DFT results

According to DFT (r2SCAN), MgV2Mo in Fm-3m has a magnetic moment of 0.0 μB per atom.
According to r²SCAN+U, AlBa₂LiO₄ in I4̄ has a volume of 15 Å³ per atom.
According to r²SCAN+U, MnO₃ in P4/mmm has a largest atomic moment of 2.10 μB, a magnetisation of 0.00 T, a size of the spin polarisation at Fermi level of 0.0 % and a lead of parallel spins over the best other order of -23 meV per magnetic atom.
According to HSEsol, LaGaN2 in I-42d has a magnetic moment of 0.0 μB per atom.
At the TASK level, F₇SnY in P2₁ shows a calculated excess of the least direct gap over the band gap in TASK of 0.00 eV.
At the DFT (r2SCAN) level, B₂TiV₂ in Pmc2₁ shows a formation energy of -0.7 eV per atom.
According to hybrid DFT (HSE06), Cl₄Te₂W in Cm has a calculated least direct gap of 1.17 eV.
According to DFT (r2SCAN), Cl₄MnNi in Fdd2 has a largest atomic moment of 4.38 μB, a magnetisation of 0.00 T and a lead of parallel spins over the best other order of -72 meV per magnetic atom.
At the DFT (r2SCAN) level, Fe₃Ga₂Sc₃Se₁₂ in P6₃ (remark: the magnetic order is undecided) shows a largest atomic moment of 3.50 μB, a magnetisation of 0.11 T, a size of the spin polarisation at Fermi level of 55 % and a lead of parallel spins over the best other order of -320.8 meV per magnetic atom.
At the DFT (r2SCAN) level, B₆Ca₂Ir₇Pt₂ in C222 shows a magnetic moment of 0.0 μB per atom.
At the DFT (r2SCAN) level, CN₂O₂Yb₂ in P3̄m1 shows a calculated band gap of 0.4 eV.
According to DFT (r2SCAN), CsLiO in I4/mmm has a volume of 24 Å³ per atom.
According to DFT-PBE, Ho₉Tl₇ in I4̄2m has a formation energy of -0.3 eV per atom.
At the the Hubbard-I limit (on PBEsol, with multiplets scaled as the lanthanides' are) level, AsPU₂ in R3̄m shows a f ion's valence in the Hubbard-I limit of 4 and an energy to bring an electron from the filled bands into the f shell, in the Hubbard-I limit of 0.0 eV.
At the r²SCAN+D4 level, (P3N3Br2Cl4)(Br2) in Cm shows a volume of 26 Å³ per atom.
According to DFT (r2SCAN), B11 TiAu in P4/nmm has a shear modulus of 69 GPa and a Young's modulus of 179 GPa.